First-principles data

With r2SCAN molecular dynamics, we obtain for one impact of a neutral 30 eV Ar atom on (0001)-oriented graphite (incident along the normal, aimed at a point 0.1 Å from the highest C atom, on a line that passes 0.10 Å from C at the top and 1.36 Å from C at the top, slab at 0 K, depths below the host's highest atom, negative above it) (remark: one trajectory, not a mean) a kinetic energy of the projectile (at 1.1 fs) of 30.03 eV, a kinetic energy of the projectile (at 6.5 fs) of 29.79 eV, a kinetic energy of the projectile (at 12 fs) of 27.67 eV, a kinetic energy of the projectile (at 17.9 fs) of 18.48 eV, a kinetic energy of the projectile (at 22.5 fs) of 9.41 eV and a kinetic energy of the projectile (at 29.4 fs) of 1.91 eV. Calculations on an extra Sc atom in amorphous Al2O3 (charge +2, Fermi level at mid-gap, mean over cells' lowest sites) with DD-PBE0 on r2SCAN geometries (remark: not checked against measurements; a learned potential made the glass; an electronic state is unsure; charge or spin leaves the guest in some cells) yield a solution energy (against a free Sc atom) of -6.61 eV.